Simulation summary

With r²SCAN, we obtain for Ti2NbN3 (space group I4/mmm) (+0.75% isotropic strain within the (001) plane) a lattice parameter along the a axis of 3.070 angstrom, a cell length c of 12.84 angstrom, a ρ of 6.327 g/cm^3, a nearest-neighbor distance averaged over all atoms of 2.109 angstrom, a shortest Nb nearest-neighbour distance of 2.171 angstrom and a largest Nb–ligand distance in the first coordination shell of 2.177 angstrom.
Calculations on HfN (space group Fm-3m) (constrained to the NbN lattice) with GGA-PBEsol yield a DOS near E_F (about ±0.2 eV) of 0.273 states/eV per atom and a mean Fermi speed of 11.83 10⁵ m/s.
With GGA-PBEsol, we obtain for ordered AlAs0.5Sb0.5 (space group Cm) (ordered, space group Cm, 44% unlike pairs) a calculated bandgap of 0.56 eV.
Calculations on IrPtAl2 (space group P4/mmm) (+3% isotropic strain within the (001) plane) with WC (remark: doubtful) yield a mean Fermi speed of 6.989 10⁵ m/s.
Calculations on AgTaO3 (space group R-3c) (under uniaxial strain of +4.5% in the [1-100] direction) with r2SCAN+rVV10 yield a strain energy per atom of 5.604 meV per atom and a longitudinal stress in uniaxial tension (+) or compression (−) of 5.708 GPa.
With r2SCAN+D3(BJ), we obtain for 3R-GaSe an E_f of -0.68 eV/atom. Measurements on GaSe (phase not stated) find a formation enthalpy of -38 kcal/mol (298 K).
With r2SCAN+D3(BJ), we obtain for Sc2InN3 (space group P-3m1) (under uniaxial strain of +1% in the [0001] direction) a direction-averaged optical dielectric constant of 8.406, a polarization-averaged long-wavelength refractive index of 2.899 and an optical birefringence (extraordinary minus ordinary) of -0.029.
With GGA-PBEsol, we obtain for CuZn2O3 (space group R3) (under 5 GPa pressure) a magnetic moment of 0.13 μ_B/atom.
Calculations on Ca2FeMoO6 (space group P21/c) (-1.5% isotropic strain within the (010) plane) with GGA-PBEsol (remark: doubtful) yield a largest O–ligand distance in the first coordination shell of 1.940 angstrom and a strain perpendicular to the (010) plane of 1.493 %.
Calculations on W3TiSi5 (space group Cm) with SevenNet-l3i5 (machine-learned potential) yield a bulk modulus K of 208 GPa.
With rev-vdW-DF2, we obtain for Zr3SSe5 (space group P3m1) a calculated lowest direct bandgap of 0.853 eV.
With GGA-PBE, we obtain for Na2SrV4O12 (space group P4/nbm) (uniaxial ε_[110] = +3%, ε_⊥ = 0) a calculated lowest direct bandgap of 3.010 eV.
With GGA-PBE, we obtain for FeO (space group Fm-3m) (under uniaxial strain of +4.5% in the [111] direction) a calculated bandgap of 0.00 eV.
With PBE0@PBE, we obtain for PdSeO4 (space group C2/c) (+2.4% shear deformation between [100] and [010]) a calculated bandgap of 3.89 eV.
Calculations on Sc4YAlN6 (space group C2) with GGA-PBE yield a mean atomic volume of 11.6 Å³/atom.
Calculations on ordered InP0.875As0.125 (space group Fmm2) (+2% isotropic strain within the (001) plane) with GGA-PBEsol yield a mean atomic volume of 26.2 Å³/atom.